Computed values

formula, space group, system, functional, remark, result
hafnium(IV) silicate, "I41/amd, no. 141", "yttrium–fluorine complex (Y_{Hf}–F_{O}), charge -1, spin 1/2, about Cs symmetry, nucleus: Hf with 7 O at 2.10 to 2.23 Å and 1 F at 2.34 Å, 3.3 Å from the atom with the most spin", PBEsol on HSE06 geometries, this charge is never the stable one, ∫(ρ↑ − ρ↓) dV over the atom's Voronoi cell 0.019 electrons
diamond-cubic germanium, "Fd-3m, no. 227", "sulfur–aluminum complex (S_{Ge}–Al_{Ge}), at the measured lattice, charge 0, spin 1/2, about C3v symmetry, nucleus: Ge with 4 Ge at 2.45 to 2.46 Å, 2.45 Å from the atom with the most spin, mean of 6 alike", r2SCAN on HSE06 geometries, the cell is far too small for this state; sensitive to the k-mesh, ∫(ρ↑ − ρ↓) dV over the atom's Voronoi cell 0.013 electrons
4H-carborundum, -, "beryllium–boron complex (Be_{Si}–B_{C}), 4H polytype, charge -2, spin 1/2, on the hexagonal site of Si and the quasi-cubic site of C, about Cs symmetry, nucleus: Si with 3 C at 1.89 to 1.91 Å and 1 B at 1.91 Å, 1.91 Å from the atom with the most spin", HSE06, -, ∫(ρ↑ − ρ↓) dV over the atom's Voronoi cell 0.017 electrons; PAW-sphere s spin population of the atom -0.002 electrons; spin-up minus spin-down p occupation in the atom's PAW sphere -0.004 electrons; d-orbital spin population in the atom's PAW sphere 0.009 electrons
baddeleyite-type hafnium(IV) oxide, -, "vacancy–niobium complex (V_{O}–Nb_{Hf}), charge +2, spin 1/2, on the O site with 3 Hf at a mean 2.08 Å, about C1 symmetry, nucleus: Hf with 7 O at 2.04 to 2.27 Å, 3.42 Å from the atom with the most spin", r2SCAN on HSE06 geometries, -, ∫(ρ↑ − ρ↓) dV over the atom's Voronoi cell 0.004 electrons